DFT results

| Formula | Symmetry | Case | Method | Remark | Result |
|---|---|---|---|---|---|
| Si<sub>2</sub>H<sub>6</sub> on unpassivated, bare Cu(111) | - | coverage 1.14 per nm², reacted: split into 2 × SiH3 (on Cu), 1 Si-Si bond opened | r²SCAN+rVV10 | this method missed its lab check; other products may be lower | reactive adsorption energy from the gas (negative if exothermic) -1.69 eV |
| wurtzite GaN | P63mc | Li on Ga's site next to Si on Ga's site, charge -1, Cs symmetry, local vibrational mode: the 4th highest of 5 found about its light atoms, in a phonon gap | r2SCAN meta-GGA | further local modes may be missing | share of the mode's kinetic energy (on the defect's Si) 0.39; share of the mode's kinetic energy (on an N 1.79 Å from the defect's Si) 0.12; share of the mode's kinetic energy (on a nearby Li) 0.10; share of the mode's kinetic energy (on an N 1.80 Å from the defect's Si, the higher in share of 2 such) 0.06; share of the mode's kinetic energy (on an N 1.80 Å from the defect's Si, the lower in share of 2 such) 0.04; share of the mode's kinetic energy (on an N 1.72 Å from the defect's Si) 0.02 |
| SrF<sub>2</sub> (111) surface | - | reaction Sr(CH3)2* → Sr vacancy + Sr(CH3)2(g) at a top Sr atom (originally bonded to 7 F), 1.29 nm² surface cell | RPBE//r²SCAN+rVV10 | not checked against measurements | desorption energy of the etch product 3.98 eV |
| glassy Ga<sub>2</sub>O<sub>3</sub> | - | O atom (neighbours Ga at 1.83 Å (which has 4 O), Ga at 1.92 Å (5 O), Ga at 1.99 Å (3 O); 3.23 Å from the defect) at an O vacancy (charge 0; the missing O was bonded to 3 Ga; nearest metals Ga at 1.6 Å, Ga at 1.6 Å, Ga at 3.0 Å, Ga at 3.1 Å and Ga at 3.8 Å) | LAK on r²SCAN geometries | such values missed their lab check; a learned potential made the glass | quadrupole coupling C_Q of ¹⁷O 6.05 MHz; field-gradient asymmetry η 0.08 |
| ZnBr⁻ formation by electron attachment to gas-phase ZnHBr with loss of a neutral hydrogen atom | - | - | CCSD(T)//ωB97X-D3(BJ) | not checked against measurements | thermochemical threshold energy at 0 K 1.13 eV |
| hydroxylated α-cristobalite SiO<sub>2</sub>(101) (single silanols, 4.9 OH/nm²) | - | C atom (in a molecule with no bond to the surface; bonded to 3 H and Si; one of 3 alike) of intact adsorbed SiMe3(OEt), surface coverage 0.61 nm⁻² | HSE06 ΔSCF on r²SCAN+rVV10 geometries | not checked against measurements | core-level C 1s binding-energy shift (relative to C bonded to 3 H and Si in gaseous SiMe3(OEt)) -0.11 eV |
| InGaZnO4 (R3m) with Hf on 6.25% of the Ga sites (7.7×10²⁰ cm⁻³) | - | crystal with Ga and Zn in separate layers, periodic array of neutral dopants, at the undoped r2SCAN lattice, no spin-orbit coupling | LAK on r²SCAN geometries | not checked against measurements | Fermi level above the conduction band edge (undoped host with as many electrons in rigid bands) 0.971 eV; density of states at the Fermi level (undoped host with as many electrons in rigid bands) 1.5e+21 per eV per cm³ |
| Ti(CH<sub>3</sub>)Cl<sub>3</sub>/C54-TiSi<sub>2</sub>(111) (Si-terminated) | - | - | optB88-vdW//rev-vdW-DF2 | the same calculation in rev-vdW-DF2 missed its lab check; some starts fell apart, so it may be short-lived | adsorption energy (negative if bound) -1.14 eV; formation energy (against Ti(s), CH4(g), HCl(g) and H2(g)) -4.31 eV |
| formation of the neutral complex [Ca(C<sub>6</sub>H<sub>4</sub>O<sub>2</sub>)(H<sub>2</sub>O)<sub>6</sub>] from [Ca(H<sub>2</sub>O)<sub>9</sub>]²⁺ and C<sub>6</sub>H<sub>4</sub>O<sub>2</sub>²⁻ with release of 3 H<sub>2</sub>O in aqueous solution | - | ligand, in any protonation state: catecholate | ωB97M-V/SMD//B3LYP-D4 with no outer waters | this method missed its lab check; the method's mean absolute error on like measurements is 8.1 log units | log10 of the binding constant at 25 °C 16.4; standard Gibbs energy of reaction at 25 °C -93.8 kJ/mol |
| Si(110), with one H on each top Si atom, after replacing 0.8 H per nm² by Br | - | removal of one surface atom as SiBr(g), 1.25 nm² cell | HSE06//r²SCAN+rVV10 | not checked against measurements; an upper bound | removal energy (at the easiest site found, with any ligands taken from the surface) 5.46 eV |
| gas-phase dissociative ionization e⁻ + MoPhCl5 → MoCl5 + Ph⁺ + 2 e⁻ | - | - | ωB97M-V//ωB97X-D3(BJ) | not checked against measurements | thermochemical threshold energy at 0 K 8.70 eV |
| dissociation of adsorbed N<sub>2</sub>H<sub>4</sub> into adsorbed NH<sub>2</sub>NH and H on F-precovered Ir(111) (13.6 F atoms per nm²) | - | surface cell area 1.03 nm² | rev-vdW-DF2 | this method missed its lab check on clean surfaces' barriers; any barrier to entering the layer is left out | energy of the transition state relative to the gas-phase reactant -2.18 eV |
| 3-layer GaS slab with the stacking sequence AbbA BccB CaaC | - | sites labeled bottom to top, uppercase for anions and lowercase for cations | rev-vdW-DF2 with spin-orbit coupling | not checked against measurements | valence band maximum relative to the vacuum above (at 0.13 of the way from Γ to K) -6.008 eV; share of the valence band maximum on layer 1 from the bottom 23 %; share of the valence band maximum on layer 2 from the bottom 51 %; share of the valence band maximum on layer 3 from the bottom 26 %; conduction band minimum relative to the vacuum above (at Γ) -4.162 eV; share of the conduction band minimum on layer 1 from the bottom 32 % |
| isolated neutral Zn–Tc diatomic system | - | lowest electronic state found, head-on collision, vs. center-of-mass energy | scalar-relativistic Hartree-Fock | not checked against measurements | distance of closest approach (at 3000 eV) 0.4357 Å |
| reaction Mo(PhEt)2* + O* → Mo(cyclo[C(CHCH3)CHCHCHCHCH])(PhEt)* + OH* on Mo(110) | - | PhEt: ethylbenzene | optB88-vdW//rev-vdW-DF2 | this method puts whole depositions too far uphill | reaction energy (each species adsorbed separately) -2.09 eV |
| gas-phase ion-pair formation e⁻ + SnMeBr2 → SnBr2⁻ + CH3⁺ + e⁻ | - | - | PBE0-D3(BJ)//ωB97X-D3(BJ) | not checked against measurements | thermochemical threshold energy at 0 K 9.29 eV |
| monoclinic β-Ga<sub>2</sub>O<sub>3</sub> (C2/m) with 8.33% of the Ga atoms replaced by Mo (3.2×10²¹ cm⁻³) | - | r2SCAN cell dimensions of the dopant-free crystal, periodic neutral dopants on 6-coordinate sites with O ligands, spin-orbit effects excluded | TASK on r²SCAN geometries | not checked against measurements | calculated mean energy of the lowest majority-spin impurity band in the gap (above the valence band edge) 2.54 eV; calculated bottom of the lowest majority-spin impurity band in the gap (above the valence band edge) 2.40 eV; calculated top of the lowest majority-spin impurity band in the gap (above the valence band edge) 2.65 eV; filling of the lowest majority-spin impurity band in the gap 100 %; share on Mo of the lowest majority-spin impurity band in the gap 82 %; share on Mo's neighbors of the lowest majority-spin impurity band in the gap 10 % |
| adsorbate-free Al (111) facet | - | O atom (bonded to C, and to Al of the surface; accepting an H bond from O) of intact adsorbed acetylacetone (enol), surface coverage 0.91 nm⁻² | r²SCAN+rVV10 | - | bond length O-C 1.36 Å; bond length O-Al (to the surface) 1.81 Å; hydrogen-bond length from H to its acceptor (accepted from O) 1.80 Å; height above the adsorbate-free surface's top heavy atom 2.1 Å |
| bare TiN (100) substrate | - | C atom (bonded to H, O and C, and to Ti of the surface) of intact adsorbed butanal, surface coverage 0.86 nm⁻² | PBEsol ΔSCF on r²SCAN+rVV10 geometries | not checked against measurements | core-level C 1s binding-energy shift (relative to C bonded to H, O and C in gaseous butanal, after adding the adsorbate-free surface's work function) -6.10 eV |
| InCl(NiPr<sub>2</sub>)⁺ formation from gas-phase InCl<sub>2</sub>(NiPr<sub>2</sub>) (e⁻ + InCl<sub>2</sub>(NiPr<sub>2</sub>) → InCl(NiPr<sub>2</sub>)⁺ + Cl + 2e⁻) | - | - | B2GP-PLYP-D3(BJ)//ωB97X-D3(BJ) | not checked against measurements | thermochemical threshold energy at 0 K 10.39 eV |
| tantalum trialuminide | I4/mmm | mode I cleavage on (100), D022 structure, cut between atomic planes 1.92 Å apart, with Ta and Al outermost on both sides | r²SCAN+rVV10 on r²SCAN geometries | not checked against measurements | relaxed work of separation (both faces together, in the 1×1 cell) 4.70 J/m²; rigid work of separation (both faces together, unrelaxed) 4.81 J/m²; peak traction (in rigid separation, estimated at r2SCAN's peak opening) 32.7 GPa |
| AlH2Cl adsorbed on Al-terminated Al3Ti(110) | - | - | rev-vdW-DF2 | this method missed its lab check | adsorption energy (negative if bound) -1.89 eV; formation energy (against Al(s), HCl(g) and H2(g)) -2.07 eV |
| amorphous In-Ga oxide (In:Ga = 3:1) | - | In atom (bonded to 6 O; 3.71 Å from the defect) at an O vacancy holding one H (charge +1; as H on metal; the missing O was bonded to 3 In and 1 Ga; nearest metals In at 2.0 Å, In at 2.2 Å, In at 2.3 Å, Ga at 2.9 Å and In at 3.7 Å) | r2SCAN meta-GGA | not checked against measurements; a learned potential made the glass; without the cell's charged background, about 0.2 eV higher per unit of positive charge; with the core hole its sign may differ | initial-state In 1s binding-energy shift (relative to its element's mean in the defect-free film) -0.01 eV; initial-state In 1s binding-energy shift (relative to the same atom without the defect) -0.09 eV |
| trisilylamine adsorbed on bare NiAl(110) | - | molecular adsorption, coverage 1.08 nm⁻² | vdW-DF2 | the same calculation in r2SCAN+rVV10 missed its lab check; at best metastable, as a reacted form is lower in r2SCAN+rVV10 | adsorption energy (negative if bound) -0.43 eV |